First-principles data

Compound & Space group & Functional & Result \\
\hline
Mn$_3$PtNi$_2$Sb$_3$ & P3m1 & DFT (PBEsol) & unit cell dimension a 4.182 Å; c lattice constant 10.33 Å \\
ordered KI$_{0.75}$Cl$_{0.25}$ & Pm-3m & DFT (PBEsol) & cell volume per atom 40.6 Å^3/atom \\